Computed values

Calculations on potassium hexafluoroosmate(V) (KOsF6) (R-3) with r2SCAN yield a formation energy of -2.36 eV per atom.

With r2SCAN, we obtain for In3Al3As5Sb (P3m1) a formation energy of -0.41 eV per atom.

With mBEEF, we obtain for SrCo2Ga2 (Fddd) (remark: doubtful: it includes the strain energy of another functional's geometry) a formation energy of -0.21 eV per atom.

With rSCAN, we obtain for Li3NbS2Se2 (Cc) (Cc ordering, 67% unlike pairs) (remark: doubtful: it includes the strain energy of another functional's geometry) a formation energy of -1.23 eV per atom.